Task: estimate the r²SCAN+rVV10 result for the reaction Ru(dmbd)(CO)3 → Ru(dmbd)(CO)2* + CO (Ru(dmbd)(CO)3 = tricarbonyl(2,3-dimethylbutadiene)ruthenium) at a full inhibitor layer of (dimethylamino)trimethylsilane (bound by SiMe3(NMe2) + H* → SiC3H9* + C2H7N; 0.7 per nm²) on methylated a-SiO2 slab modeling SiOCH, bearing 2.8 Si-CH3 groups and 1.4 OH groups per nm² (1.45 nm² supercell) (remark: not checked against measurements; from a constrained structure, not a true saddle; one patch of a glass that a learned potential made; the slab may have a lower form).
Answer: TS energy relative to separated reactants 1.28 eV, activation barrier from the adsorbed state 1.89 eV and shift of the transition-state energy by the inhibitor, inhibited less uninhibited surface, each at its best site 0.35 eV